Computed values

Calculations on Pd2AcF8 (Immm) with r2SCAN yield a Pd 4d electron count per atom (filled states) of 8.1, a DOS-weighted average of E − EF over occupied Pd 4d states of -3.03 eV, an Ac 6d electron count per atom (filled states) of 0.8, a DOS-weighted average of E − EF over occupied Ac 6d states of -4.76 eV, an Ac 5f electron count per atom (filled states) of 0.4 and a DOS-weighted average of E − EF over occupied Ac 5f states of -4.16 eV.
Calculations on Ir3CrTi4 (P4/mmm) with r2SCAN yield a Ti 3d electron count per atom (filled states) of 2.8, a DOS-weighted average of E − EF over occupied Ti 3d states of -2.80 eV, a Cr 3d electron count per atom (filled states) of 5.3, a DOS-weighted average of E − EF over occupied Cr 3d states of -1.49 eV, an Ir 5d electron count per atom (filled states) of 8.0 and a DOS-weighted average of E − EF over occupied Ir 5d states of -4.04 eV.
Calculations on NaGeTaO5 (C2/c) with r2SCAN yield a Ge 4s electron count per atom (filled states) of 0.5, a DOS-weighted average of E − E_VBM over occupied Ge 4s states of -6.96 eV, a Ge 4p electron count per atom (filled states) of 0.9, a DOS-weighted average of E − E_VBM over occupied Ge 4p states of -3.89 eV, a Ta 5d electron count per atom (filled states) of 2.3 and a DOS-weighted average of E − E_VBM over occupied Ta 5d states of -3.43 eV.
With r2SCAN, we obtain for MnAgBaSe3 (P2_1/m) a Se 4p electron count per atom (filled states) of 5.0 and a DOS-weighted average of E − EF over occupied Se 4p states of -2.52 eV.
With r2SCAN, we obtain for Mn2DySi2 (I4/mmm) a Dy 5d electron count per atom (filled states) of 2.3, a DOS-weighted average of E − EF over occupied Dy 5d states of -2.76 eV, a Mn 3d electron count per atom (filled states) of 5.9, a DOS-weighted average of E − EF over occupied Mn 3d states of -2.16 eV, a Si 3p electron count per atom (filled states) of 3.1 and a DOS-weighted average of E − EF over occupied Si 3p states of -3.33 eV.
With r2SCAN+rVV10, we obtain for Fr2Se3 (Cmc2_1) a Se 4p electron count per atom (filled states) of 4.6 and a DOS-weighted average of E − E_VBM over occupied Se 4p states of -2.14 eV.
Calculations on C10H13NO (P21) with r2SCAN+rVV10 yield a C 2p electron count per atom (filled states) of 2.9, a DOS-weighted average of E − E_VBM over occupied C 2p states of -4.07 eV, a H 1s electron count per atom (filled states) of 0.7, a DOS-weighted average of E − E_VBM over occupied H 1s states of -4.94 eV, an O 2p electron count per atom (filled states) of 4.7 and a DOS-weighted average of E − E_VBM over occupied O 2p states of -2.24 eV.
Calculations on SnPd3Y4 (Pmm2) with r2SCAN yield a Sn 5p electron count per atom (filled states) of 3.1 and a DOS-weighted average of E − EF over occupied Sn 5p states of -2.34 eV.